[PBEsol] thallium manganese tin fluoride (Tl4MnSnF12) in R-3m, rhombohedral, at 6 GPa: directional harmonic mean hole mass ⟨1/m_h*⟩⁻¹ = 1.620 m0, highest spin magnetic moment among all atomic sites = 2.624 μB
[r2SCAN] barium strontium lead oxide (Ba3Sr2PbO6) in C2, monoclinic, lattice fixed to that of Ba3Sr2CaO6 (remark: doubtful): directional harmonic mean hole mass ⟨1/m_h*⟩⁻¹ = 1.111 m0
[PBEsol] strontium lutetium bismuth oxide (Sr2LuBiO6) in C2/m, monoclinic, -1.6% (010) biaxial strain (remark: doubtful): directional harmonic mean hole mass ⟨1/m_h*⟩⁻¹ = 1.471 m0
[r2SCAN] ZnIn4P4Se in R3m, rhombohedral, +2.4% (0001) biaxial strain: directional harmonic mean hole mass ⟨1/m_h*⟩⁻¹ = 0.216 m0, total energy per atom referenced to zero strain = 12.20 meV per atom, average in-plane stress (σ_xx + σ_yy)/2 (tensile > 0) = 3.154 GPa
[PBEsol] GeO2 in Ama2, orthorhombic: directional harmonic mean hole mass ⟨1/m_h*⟩⁻¹ = 4.439 m0, optical transition energy (median) = 9.831 eV
[PBEsol] lithium lutetium sulfide (LiLuS2) in R-3m, rhombohedral, -1.5% (0001) biaxial strain: directional harmonic mean hole mass ⟨1/m_h*⟩⁻¹ = 0.573 m0, total energy per atom referenced to zero strain = 3.958 meV per atom, average in-plane stress (σ_xx + σ_yy)/2 (tensile > 0) = -2.310 GPa
[PBEsol] Al5InP2As4 in P3m1, +1% uniaxial strain along [1-100]: directional harmonic mean hole mass ⟨1/m_h*⟩⁻¹ = 0.268 m0, total energy per atom referenced to zero strain = 0.727 meV per atom, axial stress under uniaxial loading (tensile positive) = 1.034 GPa
[rVV10] C4H12P10S8 in P-1, triclinic, at 2 GPa: directional harmonic mean hole mass ⟨1/m_h*⟩⁻¹ = 0.583 m0
[r2SCAN] MgCN2 in R-3m, rhombohedral, -1% axial strain in the [0001] direction: directional harmonic mean hole mass ⟨1/m_h*⟩⁻¹ = 1.163 m0, total energy per atom referenced to zero strain = 1.246 meV per atom, axial stress under uniaxial loading (tensile positive) = -3.658 GPa
[TPSS] lithium bismuth oxide (LiBiO2) in P4/nmm, tetragonal: directional harmonic mean hole mass ⟨1/m_h*⟩⁻¹ = 0.335 m0, optical transition energy (median) = 4.070 eV
[OFR2] zinc-blende CdSe in F-43m, +2.25% uniaxial strain along [111]: directional harmonic mean hole mass ⟨1/m_h*⟩⁻¹ = 0.193 m0, total energy per atom referenced to zero strain = 1.959 meV per atom, axial stress under uniaxial loading (tensile positive) = 1.300 GPa; vs observed: unstrained CdSe (P63mc): hole mass 0.6 m_e
[r2SCAN+D3(BJ)] CH7N7O4 in Pc, monoclinic, +1.5% equibiaxial strain in (001), other strain components zero (remark: doubtful): directional harmonic mean hole mass ⟨1/m_h*⟩⁻¹ = 5.108 m0
[rVV10] tetragonal CHN (remark: doubtful): directional harmonic mean hole mass ⟨1/m_h*⟩⁻¹ = 2.664 m0
[PBEsol] cesium rubidium selenide (Cs3RbSe2) in Fmmm, orthorhombic: directional harmonic mean hole mass ⟨1/m_h*⟩⁻¹ = 1.855 m0, ΔE relative to the P-4m2 configuration = -0.773 meV per atom
[r2SCAN] sodium scandium tin oxide (NaScSn2O6) in P4/mmm, tetragonal: directional harmonic mean hole mass ⟨1/m_h*⟩⁻¹ = 1.527 m0
[rVV10] C2P2O6Te2 in C2/c, monoclinic, at 6 GPa: directional harmonic mean hole mass ⟨1/m_h*⟩⁻¹ = 0.318 m0
[PBEsol] lead niobium oxide (Pb3Nb2O8) in R-3m, rhombohedral: directional harmonic mean hole mass ⟨1/m_h*⟩⁻¹ = 0.867 m0
[LDA] Mg3BN3 in P4/mmm, tetragonal (remark: doubtful): directional harmonic mean hole mass ⟨1/m_h*⟩⁻¹ = 0.750 m0
[TM] C3H9ClSn in P21/m, monoclinic, at 1 GPa (remark: doubtful): directional harmonic mean hole mass ⟨1/m_h*⟩⁻¹ = 2.852 m0
[optB88-vdW] C6H9BrN2Se2 in C2/c (remark: doubtful): directional harmonic mean hole mass ⟨1/m_h*⟩⁻¹ = 3.167 m0
[r2SCAN+D3(BJ)-ATM] C20H14N4 in P-1, triclinic, at 3 GPa: directional harmonic mean hole mass ⟨1/m_h*⟩⁻¹ = 1.589 m0
[r2SCAN+D4] In2AlGaSe6 in R3m, +1.5% uniaxial strain along [11-20]: directional harmonic mean hole mass ⟨1/m_h*⟩⁻¹ = 0.711 m0
[r2SCAN+rVV10] MgSc2SiO6 in R-3, rhombohedral (remark: doubtful): directional harmonic mean hole mass ⟨1/m_h*⟩⁻¹ = 1.094 m0
[r2SCAN] barium calcium titanium oxide (Ba2Ca4TiO8) in I4/mmm, tetragonal (remark: doubtful): directional harmonic mean hole mass ⟨1/m_h*⟩⁻¹ = 0.844 m0